{"compound": "Hf₂Zr₆ON", "space_group": "Fm3̄m", "system": "uniaxial strain ∥ [110]: +1%", "method": "DFT-PBEsol", "volume [Å³ per atom]": 18}
{"compound": "TaMo₆Cr", "space_group": "Cmmm", "method": "DFT-r2SCAN", "volume [Å³ per atom]": 15}
{"compound": "Zn₂HgS₂Te", "space_group": "I4̄m2", "system": "at 6 gigapascals", "method": "DFT-r2SCAN", "volume [Å³ per atom]": 23}
{"compound": "ScAu₂O₄", "space_group": "I4₁/a", "method": "DFT-PBEsol", "volume [Å³ per atom]": 12}
{"compound": "magnesium silicon nitride (MgSiN₂)", "space_group": "Cm", "method": "DFT-r2SCAN", "volume [Å³ per atom]": 11}
{"compound": "Hf₂RuPdP₂", "space_group": "Ama2", "method": "DFT-r2SCAN", "volume [Å³ per atom]": 18}
{"compound": "BAl₃N₃Sb", "space_group": "P3m1", "method": "r²SCAN+rVV10", "volume [Å³ per atom]": 13}
{"compound": "Mg₂IrCuO₆", "space_group": "R3", "method": "DFT-PBEsol", "volume [Å³ per atom]": 10}